first TS of the aqueous In(OH)2(H2O)-OIn(OH)2(H2O) + HCl reaction (In-O bond breaking, cluster model of In2O3), 3 further explicit waters, etchant at 1 mol/L, its parts already together, a path on which the metal first binds the new group; at this point: In-Cl forms by B3LYP-D4/C-PCM -> angle between the incoming and leaving groups at the reaction center 74 degrees